Task: estimate the HSE result for GeSi5 (space group P2/m).
Answer: calculated lowest direct band-gap energy E_dir 1.262 eV

Q: What does HSE give for InGa4As5 (space group I-4)?
A: The calculated lowest direct band-gap energy E_dir is 1.111 eV.
Measurements on Ga0.8In0.2As (alloy, F-43m) find a band gap of 1.13 eV (film, 300 K, direct, epitaxial single crystal on (100) GaAs, n = 1e17 to 1e18 cm-3, electroreflectance).

Q: What does DD-RSH-CAM give for TiS₂ (space group No. 60)?
A: The calculated lowest direct band-gap energy E_dir is 1.098 eV.

Q: What does r²SCAN give for La₂TaNbSe₈ (space group No. 5)?
A: The calculated lowest direct band-gap energy E_dir is 0.502 eV.

Task: estimate the GW (G0W0 from r2SCAN) result for AsF4 (space group P1) (at 6 GPa).
Answer: calculated lowest direct band-gap energy E_dir 8.455 eV

Q: What does r2SCANh+SOC give for LiTl4F5 (space group I4/m)?
A: The calculated lowest direct band-gap energy E_dir is 3.275 eV.

Q: What does optB86b-vdW give for Cd₂SSe (space group No. 160) (under biaxial strain of +1.5% in the (0001) plane)?
A: The calculated lowest direct band-gap energy E_dir is 0.584 eV.

Task: estimate the GGA-PBEsol result for MgSiO3 (space group C2/m).
Answer: calculated lowest direct band-gap energy E_dir 4.802 eV
In experiments on MgSiO3 (enstatite, Pbca), the band gap is 8.8 eV (300 K, normal-incidence specular reflectance).